Computed values

an O vacancy with added N near the interface of amorphous Al2O3 on bixbyite In2O3(001), 5.2 Å into the amorphous Al2O3 from interface 1; HISS (remark: one site in one model; a nearby site is lower; a lower state of another sort isn't counted; a lower structure may be missing; the passivant doesn't stay bonded at the defect; includes a wider rearrangement of the stack; its depth differs with its charge; not checked against measurements); binding energy relative to an isolated N atom (positive when bound) with the Fermi level at the valence band maximum of bixbyite In₂O₃ 11.49 eV
O vacancy with added N near the interface of nitrided SiO2 on the polar faces of 4H-SiC, 0.9 Å into the amorphous SiO₂ from interface 1, the Si face, (0001), of 4H-SiC against nitrided SiO₂; r²SCAN (remark: one site in one model; not checked against measurements); E_bind of N (isolated-atom reference, positive = stable against loss of the atom), same charge 0 with and without the atom 5.21 eV; E_bind relative to an isolated N atom (Fermi energy at the 4H-SiC VBM, positive for exothermic binding) 5.21 eV; N binding energy E_b (free-atom reference, positive if bound, E_F at 4H-SiC midgap) 5.56 eV; N binding energy relative to the gas-phase atom (positive when bound, electron chemical potential at the 4H-SiC CBM) 6.86 eV
oxygen vacancy with incorporated nitrogen near the interface between amorphous HfO₂ and the amorphous SiO₂ beneath it, within non-crystalline HfO₂, 1.2 Å from interface no. 1; HSE (remark: one site in one model; not checked against measurements); E_bind of N (isolated-atom reference, positive = stable against loss of the atom), same charge 0 with and without the atom 5.89 eV; energy required to remove the N atom to a free atom, with the Fermi level at the CBM of amorphous HfO₂ 9.49 eV
oxygen vacancy with incorporated nitrogen near the interface between amorphous HfO₂ and the amorphous InGa₃Zn₂O₈ beneath it, within non-crystalline InGa₃Zn₂O₈, 1.4 Å from interface no. 1; HSE (remark: one site in one model; includes a wider rearrangement of the stack; not checked against measurements); E_bind of N (isolated-atom reference, positive = stable against loss of the atom), same charge +1 with and without the atom 3.94 eV; E_bind of N (isolated-atom reference, positive = stable against loss of the atom), same charge 0 with and without the atom 2.60 eV